We ran optB88-vdW on ordered NiSi0.25Ge0.75 in Pm (sheared by +1.2% between the [001] and [010] axes) and found that its electronic density of states near the Fermi level (within about 0.2 eV) is 0.309 states/eV per atom, its total energy per atom referenced to zero strain is 0.432 meV per atom and its shearing stress is 0.825 GPa.
When WPt in Pmma (biaxially strained by -1% in the (100) plane) is calculated with r2SCAN meta-GGA, the electronic density of states near the Fermi level (within about 0.2 eV) is 0.571 states/eV per atom, the mean magnitude of the group velocity on the Fermi surface is 4.468 10⁵ m/s, the total energy per atom referenced to zero strain is 6.417 meV per atom and the average of the two in-plane principal stresses (tension taken as positive) is -6.967 GPa.